Simulation summary

Compound; Symmetry; System; Method; Remark; Result
AlN(0001) under H coverage; -; neutral Sb atom on N's site, 3/4 of top-layer atoms capped by H, 1.00 nm² supercell; r2SCAN+rVV10; "includes a rearrangement of the surface; charges from the smooth valence density"; "Bader charge of the Sb atom (in the second atomic layer) -1.64 e; Bader charge of the Sb atom (in the fourth atomic layer) -2.14 e"
MgZnSe2; P-4m2; Sb on Zn's site, an ordered alloy; r2SCAN+rVV10; -; "Q_Bader(Sb), q = +2 1.09 e; Q_Bader(Sb), q = +1 1.03 e; Q_Bader(Sb), q = 0 0.66 e; Q_Bader(Sb), q = -1 0.19 e"